- low-density amorphous InGaZnO4 (5.53 g/cm³), O atom (bonded to 2 In and 2 Zn at 1.92 to 2.12 Å), defect-free, melt-quenched sample 2: HSE06 on r²SCAN geometries (remark: such values missed their lab check; a learned potential made the glass) NQCC C_Q for ¹⁷O -1.62 MHz
- non-crystalline In–Ga–Zn oxide with [In]:[Ga]:[Zn] = 1:1:2, O atom (bonded to 4 Zn; 3.06 Å from the defect) at interstitial H (charge -1; as H on metal; nearest metals Ga at 1.6 Å, Zn at 2.1 Å, Zn at 3.0 Å, In at 3.2 Å and Zn at 3.3 Å): LAK on r²SCAN geometries (remark: such values missed their lab check; a learned potential made the glass; usually not the lowest form at this charge; includes a lasting rearrangement of the glass; the sign means little, as η is near 1) NQCC C_Q for ¹⁷O 1.13 MHz
- amorphous In-Ga-Zn oxide (In:Ga:Zn = 1:1:4), O atom (bonded to 1 In and 2 Ga; 2.24 Å from the defect) at interstitial H (charge -1; as a hydroxyl; nearest metals Ga at 2.5 Å, Zn at 2.7 Å, In at 2.8 Å, Ga at 3.4 Å and Zn at 3.6 Å): HSE06 on r²SCAN geometries (remark: such values missed their lab check; a learned potential made the glass; metals trap two of the electrons, and in HSE06 such forms are almost never as stable as charge +1; includes a lasting rearrangement of the glass) NQCC C_Q for ¹⁷O 4.33 MHz
- amorphous In-Ga-Zn oxide (In:Ga:Zn = 2:3:1), O atom (bonded to 1 In and 2 Ga at 1.85 to 2.12 Å), defect-free, quenched sample 1: r²SCAN with semicore states (remark: such values missed their lab check; a learned potential made the glass) NQCC C_Q for ¹⁷O 4.65 MHz
- amorphous In-Ga-Zn oxide (In:Ga:Zn = 2:2:1), O atom (bonded to 1 Ga and 2 Zn at 1.82 to 1.94 Å), defect-free, quenched sample 8: r²SCAN with semicore states (remark: such values missed their lab check; a learned potential made the glass) NQCC C_Q for ¹⁷O 4.65 MHz
- a-InZnO (In:Zn = 1:2), O atom (bonded to 2 In and 2 Zn at 1.94 to 2.24 Å), defect-free, melt-quenched sample 1: HSE06 on r²SCAN geometries (remark: such values missed their lab check; a learned potential made the glass) NQCC C_Q for ¹⁷O 1.44 MHz
- non-crystalline In–Ga–Zn oxide with [In]:[Ga]:[Zn] = 1:2:1, O atom (bonded to 1 In, 1 Ga and 1 Zn at 1.84 to 2.10 Å), defect-free, melt-quenched sample 3: HSE06 on r²SCAN geometries (remark: such values missed their lab check; a learned potential made the glass) NQCC C_Q for ¹⁷O 5.67 MHz
- non-crystalline In–Ga–Zn oxide with [In]:[Ga]:[Zn] = 1:3:2, O atom (bonded to 3 Ga; 2.09 Å from the defect) at an O vacancy holding one H (charge -1; as H on metal; the missing O was bonded to 1 Ga and 3 Zn; nearest metals Ga at 1.6 Å, Zn at 1.6 Å, Ga at 2.0 Å, Ga at 3.2 Å and Ga at 3.3 Å): DFT (r2SCAN) (remark: such values missed their lab check; a learned potential made the glass; it may ionize in a larger cell; metals trap two of the electrons, and in HSE06 such forms are almost never as stable as charge +1) NQCC C_Q for ¹⁷O 5.07 MHz, asymmetry η_Q of the quadrupole coupling tensor 0.73
- a-GaZnO (Ga:Zn = 1:1), O atom (bonded to 2 Ga and 1 Zn; 3.86 Å from the defect) at interstitial H (charge +1; as a hydroxyl; nearest metals Ga at 2.3 Å, Zn at 2.3 Å, Ga at 2.4 Å, Ga at 2.6 Å and Zn at 2.8 Å): LAK on r²SCAN geometries (remark: such values missed their lab check; a learned potential made the glass) NQCC C_Q for ¹⁷O 5.93 MHz
- a-GaZnO (Ga:Zn = 1:5), O atom (bonded to 4 Zn; 3.60 Å from the defect) at interstitial H (charge -1; as H on metal; nearest metals Zn at 1.6 Å, Zn at 1.7 Å, Zn at 3.2 Å, Zn at 3.2 Å and Zn at 3.2 Å): LAK on r²SCAN geometries (remark: such values missed their lab check; a learned potential made the glass; usually not the lowest form at this charge) NQCC C_Q for ¹⁷O 1.71 MHz
- non-crystalline In–Ga–Zn oxide with [In]:[Ga]:[Zn] = 4:2:3, O atom (bonded to 3 In and 1 Zn at 1.91 to 2.25 Å), defect-free, melt-quenched sample 6: r²SCAN with semicore states (remark: such values missed their lab check; a learned potential made the glass) NQCC C_Q for ¹⁷O 1.91 MHz
- amorphous In-Zn oxide (In:Zn = 1:3), O atom (bonded to 1 In and 3 Zn; 2.56 Å from the defect) at interstitial H (charge +1; as a hydroxyl; nearest metals Zn at 2.2 Å, Zn at 2.3 Å, In at 2.7 Å, In at 2.8 Å and Zn at 2.9 Å): DFT (r2SCAN) (remark: such values missed their lab check; a learned potential made the glass) NQCC C_Q for ¹⁷O -2.84 MHz, asymmetry η_Q of the quadrupole coupling tensor 0.32
- non-crystalline In–Ga–Zn oxide with [In]:[Ga]:[Zn] = 2:1:1, O atom (bonded to 1 In, 1 Ga and 1 Zn; 3.27 Å from the defect) at interstitial H (charge +1; as a hydroxyl; nearest metals In at 2.6 Å, In at 2.7 Å, In at 2.7 Å, Zn at 2.8 Å and Ga at 3.2 Å): DFT (r2SCAN) (remark: such values missed their lab check; a learned potential made the glass) NQCC C_Q for ¹⁷O 6.00 MHz, asymmetry η_Q of the quadrupole coupling tensor 0.07
- amorphous Ga2O3, O atom (bonded to 3 Ga; 3.83 Å from the defect) at an O vacancy holding two H (charge +2; as one H on metal and a hydroxyl; the missing O was bonded to 4 Ga; nearest metals Ga at 1.8 Å, Ga at 2.1 Å, Ga at 2.2 Å, Ga at 2.4 Å and Ga at 3.3 Å): DFT (r2SCAN) (remark: such values missed their lab check; a learned potential made the glass) NQCC C_Q for ¹⁷O 5.64 MHz, asymmetry η_Q of the quadrupole coupling tensor 0.60
- non-crystalline In–Ga–Zn oxide with [In]:[Ga]:[Zn] = 10:1:1, O atom (bonded to 4 In at 2.12 to 2.34 Å), defect-free, melt-quenched sample 4: DFT (r2SCAN) (remark: such values missed their lab check; a learned potential made the glass) NQCC C_Q for ¹⁷O 2.40 MHz, asymmetry η_Q of the quadrupole coupling tensor 0.83
- a-InZnO (In:Zn = 2:1), O atom (bonded to 3 In; 2.88 Å from the defect) at interstitial H (charge +1; as a hydroxyl; nearest metals In at 2.4 Å, In at 2.7 Å, In at 2.8 Å, In at 2.9 Å and In at 3.3 Å): DFT (r2SCAN) (remark: such values missed their lab check; a learned potential made the glass) NQCC C_Q for ¹⁷O 3.94 MHz, asymmetry η_Q of the quadrupole coupling tensor 0.83
- non-crystalline In–Ga–Zn oxide with [In]:[Ga]:[Zn] = 1:3:6, O atom (bonded to 1 Ga and 2 Zn at 1.80 to 1.96 Å), defect-free, melt-quenched sample 3: DFT (r2SCAN) (remark: such values missed their lab check; a learned potential made the glass) NQCC C_Q for ¹⁷O 4.12 MHz, asymmetry η_Q of the quadrupole coupling tensor 0.86
- a-InZnO (In:Zn = 5:1), O atom (bonded to 4 In; 2.66 Å from the defect) at interstitial H (charge +1; as a hydroxyl; nearest metals In at 2.6 Å, In at 2.7 Å, In at 2.7 Å, In at 2.8 Å and In at 3.0 Å): HSE06 on r²SCAN geometries (remark: such values missed their lab check; a learned potential made the glass) NQCC C_Q for ¹⁷O -2.71 MHz
- non-crystalline In–Ga–Zn oxide with [In]:[Ga]:[Zn] = 1:4:1, O atom (neighbours Ga at 1.85 Å (which has 4 O), Ga at 1.87 Å (4 O), Zn at 1.97 Å (5 O); 2.51 Å from the defect) at interstitial H (charge -1; as H on metal; nearest metals Ga at 1.6 Å, Zn at 2.5 Å, Ga at 2.7 Å, In at 2.9 Å and In at 3.3 Å): HSE06 on r²SCAN geometries (remark: such values missed their lab check; a learned potential made the glass; usually not the lowest form at this charge) NQCC C_Q for ¹⁷O 5.69 MHz, asymmetry η_Q of the quadrupole coupling tensor 0.41
- amorphous In-Ga-Zn oxide (In:Ga:Zn = 3:1:1), O atom (bonded to 3 In and 1 Ga; 2.86 Å from the defect) at interstitial H (charge -1; as H on metal; nearest metals In at 1.8 Å, In at 2.2 Å, Ga at 2.6 Å, In at 2.8 Å and In at 3.4 Å): DFT (r2SCAN) (remark: such values missed their lab check; a learned potential made the glass; usually not the lowest form at this charge; includes a lasting rearrangement of the glass) NQCC C_Q for ¹⁷O -3.01 MHz, asymmetry η_Q of the quadrupole coupling tensor 0.68
- non-crystalline In–Ga–Zn oxide with [In]:[Ga]:[Zn] = 5:1:3, O atom (bonded to 3 In and 1 Zn; 2.98 Å from the defect) at interstitial H (charge -1; as H on metal; nearest metals Zn at 1.7 Å, In at 2.0 Å, In at 3.0 Å, Zn at 3.1 Å and In at 3.5 Å): LAK on r²SCAN geometries (remark: such values missed their lab check; a learned potential made the glass; usually not the lowest form at this charge) NQCC C_Q for ¹⁷O -3.49 MHz
- a-InGaO (In:Ga = 3:1), O atom (bonded to 4 In at 2.18 to 2.31 Å) (the lower in coupling of 2 such), defect-free, melt-quenched sample 2: LAK on r²SCAN geometries (remark: such values missed their lab check; a learned potential made the glass) NQCC C_Q for ¹⁷O -2.57 MHz
- amorphous In-Ga-Zn oxide (In:Ga:Zn = 5:1:6), O atom (bonded to 2 In and 1 Ga; 3.59 Å from the defect) at an O vacancy (charge 0; the missing O was bonded to 4 In; nearest metals In at 1.5 Å, In at 2.1 Å, In at 2.2 Å, In at 2.6 Å and Zn at 3.7 Å): HSE06 on r²SCAN geometries (remark: such values missed their lab check; a learned potential made the glass) NQCC C_Q for ¹⁷O 3.57 MHz